Simulation summary

DFT (r2SCAN) predicts that Sc3TaN4 [P6_3/mmc] has an enthalpy of formation of -2.02 eV/atom.
DFT (r2SCAN) gives HfMnGe [Pnma] a maximum atomic magnetic moment μ_max of 3.31 μ_B, a magnetisation μ_0M of 0.00 T, a magnitude of the spin polarization at the Fermi level of 0.00 % and an energy advantage of parallel spin alignment over the best alternative arrangement of -34 meV per magnetic atom.
DFT-PBEsol gives TaCo3 [R-3m] an enthalpy of formation of -0.28 eV/atom.
r2SCAN+U gives Na2Ni3O5 [P-1] (remark: the magnetic order is undecided) a maximum atomic magnetic moment μ_max of 1.48 μ_B and an energy advantage of parallel spin alignment over the best alternative arrangement of -1 meV per magnetic atom.